Calculated properties

Within DFT (r2SCAN), Zr3HfN4 (Pm-3m) is found to have a volume of 11.9 Å^3/atom.
PdAg3Co10 (Pm) was studied in EAM (force field), where its volume equals 12.9 Å^3/atom.
Within SevenNet-0 (machine-learned potential), CaBaHfZrO6 (Pm) is found to have a volume of 14.6 Å^3/atom.
NbTaP2 (Pc) was studied in DFT (PBE), where its volume equals 16.0 Å^3/atom.